Computed values

Crystal  Symmetry  System  Functional  Result
B4 Sc1 W2  Immm  -  GGA-PBEsol  bulk modulus B0 297 GPa
Ca1 Li2 Si1 Te4  I-42m  -  r2SCAN+rVV10  magnetic moment per atom 0.00 Bohr magnetons per atom
(S6)(As4O6)  R-3m  (11-26) surface  r2SCAN+rVV10  surface formation energy 0.16 J/m^2
Ti3Sb  Pm-3n  -  GGA-PBEsol  ρ 6.45 g cm⁻³; decomposition energy (negative if stable) -35 meV per atom; Fermi-level density of states 1.75 per eV per atom
Ga4 O6 Se2 W1  Pm  -  HSE06 with spin-orbit coupling  HSE06+SOC band gap 1.63 eV; VBM spin splitting (HSE06) 532 meV; conduction-band-edge spin splitting calculated with HSE06 230 meV; valley splitting energy at the top of the valence band with the HSE06 hybrid functional 532 meV; HSE06 lowest direct band gap minus fundamental band gap, both including spin–orbit coupling 0.03 eV
In1 N4 Zr3  Pm-3m  -  r²SCAN  ρ 7.47 g cm⁻³; decomposition energy (negative if stable) 263 meV per atom; E_coh per atom 6.15 eV per atom; Fermi-level density of states 0.30 per eV per atom
Al12 Cu12 Mg5  I-43m  -  r²SCAN  magnetic moment per atom 0.00 Bohr magnetons per atom
cobalt(IV) oxide  Pbcn  -  r²SCAN  bulk modulus B0 264 GPa